Simulation summary

At the r2SCAN level, BaAg₂O₂ (I4₁/amd) (remark: without LO-TO splitting) shows a highest-frequency Γ mode without LO–TO splitting of 518 cm⁻¹.

At the HSE06 level, Cd2Be2SSe3 (Amm2) (remark: without LO-TO splitting) shows a highest-frequency Γ mode without LO–TO splitting of 509 cm⁻¹.

At the PBEsol level, Al₈P₄As₃Sb (P3m1) (uniaxial [112̄0] strain of -2.25%) (remark: without LO-TO splitting) shows a highest-frequency Γ mode without LO–TO splitting of 447 cm⁻¹.

At the r2SCAN level, Zr₂C (P3̄1m) (remark: without LO-TO splitting) shows a highest-frequency Γ mode without LO–TO splitting of 532 cm⁻¹.